Formula, Symmetry, System, Functional, Remark, Cell spin magnetic moment [Bohr magnetons], Largest local spin magnetic moment μ_spin [Bohr magnetons]
ZrGe3Si2N8, "Imm2, No. 44", "gallium substituting for germanium (6-fold site), site fraction 1/6", DFT (LDA), "doubtful: the moment doesn't fit the electron count, so bands are partly filled on this k-mesh", 0.816, 0.176
potassium pentafluoroaluminate, "P4/mmm, No. 123", "mercury substituting for aluminum, site fraction 1/4", PBE+D3(BJ), -, 1, 0.260